At the transition-state theory on HSE06-D3(BJ)//r2SCAN+rVV10 level, the reaction O-H* + Ru(tmm)(CO)3 → O-Ru(CO)3(tmm·H)* (Ru(tmm)(CO)3 = tricarbonyl(trimethylenemethane)ruthenium) at a full inhibitor layer of benzotriazole (bound by benzotriazole + OH* → C6H4N3* + H2O; 2.1 per nm²), less one molecule per cell, on amorphous SiO₂ surface with an OH density of 4.1 nm⁻² (10 Pa gas pressure, 1.45 nm² cell) (remark: not checked against measurements; a lower path may exist; one patch of a glass that a learned potential made; the product can fall back, so it assumes a further step that takes 1 s; the reference layer relaxed to a lower form; the slab has a lower form; with estimated vibrations) shows a log10 of the net turnover frequency in s⁻¹ at 150 °C, neglecting competing reactions of -11.7, a log10 of the net turnover frequency in s⁻¹ at 250 °C, neglecting competing reactions of -9.7 and a log10 of the net turnover frequency in s⁻¹ at 350 °C, neglecting competing reactions of -9.5.